Simulation summary

[HSE06 on r2SCAN+rVV10 geometries] the 180° domain wall on (100) in polar orthorhombic (Pca21) HfO2, with the tetragonal pattern kept and the polar layers shifted by half a cell, strained across the polar axis by 0% along a and +1.5% along b (remark: not checked against measurements; no true barrier, as the top lies below an end in this method): coherent domain-wall motion barrier per step, with O kept in its cation tetrahedron = -12.8 mJ/m²